First-principles data

| formula | space group | functional | result |
|---|---|---|---|
| BiO3Sc | R3c, no. 161 | the study of doping limits (r2SCAN, against HSE06's band edges) | n-type pinning energy below the CBM 1.44 eV; p-type doping limit above the VBM 1.17 eV |
| CaAl2Si2-type As2BaMg2 | P-3m1, no. 164 | the study of doping limits (r2SCAN+rVV10, against HSE06's band edges) | n-type pinning energy below the CBM -0.71 eV; p-type doping limit above the VBM -0.05 eV; lower of the two doping limits, each measured into the gap from its band edge -0.71 eV |
| AsO4Tl3 | P63, no. 173 | the study of doping limits (r2SCAN, against HSE06's band edges) | n-type pinning energy below the CBM 0.20 eV |
| 3R-Cl2Zr | R3m, no. 160 | the study of doping limits (r2SCAN+rVV10, against HSE06's band edges) | n-type pinning energy below the CBM -0.558 eV; p-type doping limit above the VBM -1.09 eV |
| GeRhTe | Pbca, no. 61 | the study of doping limits (r2SCAN, against HSE06's band edges) | n-type pinning energy below the CBM -0.70 eV; p-type doping limit above the VBM -0.13 eV |
| AsLa3S6 | Cmc21, no. 36 | the study of doping limits (r2SCAN, against HSE06's band edges) | n-type pinning energy below the CBM 1.077 eV |
| Hg2ZnTe3 | Cc | the study of doping limits (r2SCAN, against HSE06's band edges) | n-type pinning energy below the CBM -0.37 eV; p-type doping limit above the VBM -0.32 eV |
| O5Sc2Te | P21/c, no. 14 | the study of doping limits (r2SCAN, against HSE06's band edges) | n-type pinning energy below the CBM 1.32 eV; p-type doping limit above the VBM 2.17 eV |
| Pb4SeS3 | R-3m | the study of doping limits (r2SCAN+rVV10, against HSE06's band edges) | n-type pinning energy below the CBM -0.27 eV; p-type doping limit above the VBM -0.65 eV |
| P3Re | Pnma, no. 62 | the study of doping limits (r2SCAN+rVV10, against HSE06's band edges) | n-type pinning energy below the CBM -0.41 eV; p-type doping limit above the VBM -1.23 eV |
| CuHgInTe3 | Cm, no. 8 | the study of doping limits (r2SCAN+rVV10, against HSE06's band edges) | n-type pinning energy below the CBM 0.14 eV; p-type doping limit above the VBM -0.05 eV |
| Al3C3Lu | P63/mmc, no. 194 | the study of doping limits (r2SCAN, against HSE06's band edges) | n-type pinning energy below the CBM -1.04 eV; p-type doping limit above the VBM -0.20 eV; lower of the two doping limits, each measured into the gap from its band edge -1.04 eV |
| RbTe2Y | P63/mmc, no. 194 | the study of doping limits (r2SCAN, against HSE06's band edges) | n-type pinning energy below the CBM -0.88 eV; p-type doping limit above the VBM -0.52 eV |
| AlGa3P4 | I-42m, no. 121 | the study of doping limits (r2SCAN, against HSE06's band edges) | n-type pinning energy below the CBM -0.32 eV; p-type doping limit above the VBM -0.39 eV |
| As2Ge2Te5 | P-3m1, no. 164 | the study of doping limits (r2SCAN+rVV10, against HSE06's band edges) | n-type pinning energy below the CBM 0.66 eV; p-type doping limit above the VBM -0.01 eV; lower of the two doping limits, each measured into the gap from its band edge -0.01 eV |
| x-Ca2O4Si | - | the study of doping limits (r2SCAN, against HSE06's band edges) | n-type pinning energy below the CBM 0.38 eV; p-type doping limit above the VBM 1.67 eV |
| As2Ca2Cd | Cmc21, no. 36 | the study of doping limits (r2SCAN, against HSE06's band edges) | n-type pinning energy below the CBM 0.13 eV; p-type doping limit above the VBM 0.08 eV |
| Ag2SiTe4Zn | I-42m, no. 121 | the study of doping limits (r2SCAN+rVV10, against HSE06's band edges) | n-type pinning energy below the CBM 0.71 eV; p-type doping limit above the VBM -0.12 eV |
| CsYSe2 | R-3m | the study of doping limits (r2SCAN+rVV10, against HSE06's band edges) | n-type pinning energy below the CBM -1.072 eV; p-type doping limit above the VBM -0.50 eV |
| Hf3TiO8 | P-1 | the study of doping limits (r2SCAN, against HSE06's band edges) | n-type pinning energy below the CBM -0.13 eV; p-type doping limit above the VBM 1.04 eV |
| NaSbTe2 | R-3m, no. 166 | the study of doping limits (r2SCAN+rVV10, against HSE06's band edges) | n-type pinning energy below the CBM 0.48 eV; p-type doping limit above the VBM 0.25 eV |
| CdCu2GeSeTe3 | Cm, no. 8 | the study of doping limits (r2SCAN+rVV10, against HSE06's band edges) | n-type pinning energy below the CBM 0.20 eV; p-type doping limit above the VBM -0.16 eV |
| BaS4Y2 | Pnma, no. 62 | the study of doping limits (r2SCAN, against HSE06's band edges) | n-type pinning energy below the CBM -0.93 eV; p-type doping limit above the VBM -0.14 eV |
| Ag2CdSe4Si | I-42m, no. 121 | the study of doping limits (r2SCAN+rVV10, against HSE06's band edges) | n-type pinning energy below the CBM 0.59 eV; p-type doping limit above the VBM 0.19 eV |
| Ca3Ga2Ge4O14 | C2, no. 5 | the study of doping limits (r2SCAN, against HSE06's band edges) | n-type pinning energy below the CBM 0.95 eV; p-type doping limit above the VBM 2.59 eV |
| BrPS | P21/c, no. 14 | the study of doping limits (r2SCAN+rVV10, against HSE06's band edges) | n-type pinning energy below the CBM 0.62 eV |
| AlCu2GaS4 | I-4, no. 82 | the study of doping limits (r2SCAN, against HSE06's band edges) | n-type pinning energy below the CBM 1.033 eV; p-type doping limit above the VBM -0.27 eV |
| O11Se2V2 | C2/c, no. 15 | the study of doping limits (r2SCAN, against HSE06's band edges) | n-type pinning energy below the CBM 0.58 eV |
| La2N6SrTa2 | I4/mmm, no. 139 | the study of doping limits (r2SCAN, against HSE06's band edges) | n-type pinning energy below the CBM 0.124 eV; p-type doping limit above the VBM 1.09 eV |
| As2Ba3O8 | R-3m, no. 166 | the study of doping limits (r2SCAN, against HSE06's band edges) | n-type pinning energy below the CBM 1.42 eV |
| Ca2ZrTiGe2O10 | P-1 | the study of doping limits (r2SCAN, against HSE06's band edges) | n-type pinning energy below the CBM 0.68 eV; p-type doping limit above the VBM 1.67 eV |
| In2Te5(II) | - | the study of doping limits (r2SCAN+rVV10, against HSE06's band edges) | n-type pinning energy below the CBM 0.29 eV |